Within r2SCAN+SOC, B5N3PAs (space group #44) (+0.75% shear, axes [001] and [100]) is found to have a computed direct gap Eg,dir of 0.698 eV.
Within DFT (PBEsol), YBS3 (space group C2/m) is found to have an incompressibility of 80 GPa.
Ga3AlP2N2 (space group #6) was studied in DFT-LDA (remark: doubtful: it includes the strain energy of another functional's geometry), where its enthalpy of formation equals -0.58 eV/atom.
ZrGe (space group #63) was studied in DFT (r2SCAN), where its volume equals 18.8 Å^3/atom.